DFT results

Compound; Space group; System; Method; Remark; Result
monoclinic ZrO2; P21/c; La on Zr's site next to Si on Zr's site, charge 0, spin 1/2, about C1 symmetry, nucleus: La with 8 O at 2.22 to 2.94 Å, part of the defect, 4.59 Å from the atom with the most spin; hybrid DFT (HSE06); a lower, rearranged state exists; "net spin within the atom's Voronoi cell 0.008 electrons; local s-channel spin population (PAW-sphere projection) 0.001 electrons; p-orbital spin population in the atom's PAW sphere 0.004 electrons; d-orbital spin population in the atom's PAW sphere 0.002 electrons; f-projected spin magnetization within the atom's PAW sphere 0.001 electrons"
4H-silicon carbide; -; Ca-for-Si substitution, 4H polytype, charge 0, spin 1, on the quasi-cubic site of Si, about Cs symmetry, nucleus: Si with 4 C at 1.85 to 1.88 Å, 1.85 Å from the atom with the most spin, mean of 2 alike; PBEsol on HSE06 geometries; -; net spin within the atom's Voronoi cell 0.005 electrons
monoclinic HfO2; P21/c; F on O's site next to Sc on Hf's site, charge -1, spin 1/2, on the O site with 3 Hf at a mean 2.08 Å, about C1 symmetry, nucleus: Hf with 7 O at 2.05 to 2.24 Å, 3.39 Å from the atom with the most spin; DD-PBE0 on HSE06 geometries; -; net spin within the atom's Voronoi cell 0.030 electrons
tetragonal hafnium silicate; I41/amd; N-Al pair (N_O–Al_Si), charge +3, spin 1/2, about C1 symmetry, nucleus: Hf with 8 O at 2.00 to 2.41 Å, 3.29 Å from the atom with the most spin; r²SCAN on HSE06 geometries; -; net spin within the atom's Voronoi cell 0.017 electrons